DFT results

We ran PET-MAD corrected by r2SCAN+rVV10, by classical dynamics on BaSc2O2 in I4/mmm, no. 139 (temperature: 1200) and found that its average linear CTE (300–1200 K, MD with a DFT-corrected MLIP) is 0.2 10⁻⁶/K.